Computed values

Compound & Space group & Case & Method & Remark & ¹⁷O isotropic hyperfine coupling constant [MHz] & Anisotropic part b of the ¹⁷O hyperfine interaction (A∥ = a_iso + 2b) [MHz] & eQV_zz/h at the ¹⁷O nucleus [MHz] & Atomic spin population (Voronoi partitioning) [electrons] \\
\hline
HfZrO4 & Pc & Al–La complex (Al_{Zr}–La_{Zr}), polar orthorhombic phase, Hf and Zr in alternate (001) planes, charge -1, spin 1/2, about C1 symmetry, nucleus: O with 1 Al at 1.87 Å, 1 O at 2.09 Å, 1 Hf at 2.12 Å and 1 La at 2.46 Å, 2.09 Å from the atom with the most spin & PBEsol on HSE06 geometries & this charge is never the stable one & -50.5 & -63.9 & -5.76 & 0.406 \\